Simulation summary

formula; symmetry; case; theory; remark; result; experiment
Ga2Al2P3Sb; #8; -; PET-OMat-S (machine-learned potential); -; volume 22.9 Å³ per atom; -
MoPt; #123; -; MACE-MPA-0 (machine-learned potential); -; volume 15.4 Å³ per atom; -
Re2MoS4Se2; P-6m2; -; HSE06+D3(BJ); "doubtful; without LO-TO splitting"; highest zone-center phonon frequency 405 cm⁻¹; -
Sc6Ir3RuTl2; #107; -; SG4; -; volume 18.3 Å³ per atom; -
Zr2PbO2; #139; -; LDA (VWN); -; density of states within about 0.4 eV of the Fermi level 0.483 states/eV per atom; -
PbAl2S4; #97; -; DFT-r2SCAN; -; hole mass (harmonic mean over directions) 1.169 m_e; -
Pb2SnS2Te; P-3m1; at 2 GPa; DFT-r2SCAN; without LO-TO splitting; highest zone-center phonon frequency 226 cm⁻¹; -
SrAl2S4; I422; -; DD-r²SCANH; -; calculated band gap 5.71 eV; -
CoNi3Cu2In2; #69; -; PBEsol+DMFT; -; "largest lasting moment of a d shell in the paramagnet 0.961 μB; largest instantaneous moment of a d shell 1.579 μB; mass enhancement of the quasiparticles 2.484"; -
YAg4Al; F-43m; -; DFT-HSE06; doubtful: the average over energy may be far from the value at the Fermi level itself, and can even change the other way; density of states within about 0.2 eV of the Fermi level 0.126 states/eV per atom; -
BaSr2CaZn; #123; -; DFT-PBEsol; -; "lowest optical phonon at the zone centre (negative if imaginary) 26.25 cm⁻¹; resistivity from phonons at 300 K (in the basal plane) 100.1 μΩ cm; resistivity from phonons at 300 K (along c) 91.30 μΩ cm; electron-phonon coupling constant λ 0.416; electrons' mean free path at 300 K 3.170 nm"; -
TlNO3; #160; -; rMS-RPBEl; -; formation energy -0.40 eV per atom; TlNO3 (Pnma): formation enthalpy = -58.2 kcal/mol (298 K)